- C₁₂H₁₂Br₂Cl₂CuN₂ [P1̄, No. 2]: r²SCAN+rVV10 magnetization M 0.0 μB/atom